## Ba2Sr3CaMg2Si4O16 (P3m1)
r²SCAN results
shear modulus: 65.9 GPa
Young's modulus: 165 GPa
Poisson ratio: 0.25
density: 4.56 g/cm³
hydrostatic bulk modulus: 111 GPa
universal anisotropy index: 0.28

## IrTeSe$_2$ (P1)
r²SCAN results
shear modulus: 28.5 GPa
Young's modulus: 72.9 GPa
Poisson ratio: 0.28
density: 8.13 g/cm³
hydrostatic bulk modulus: 50.1 GPa
universal anisotropy index: 1.5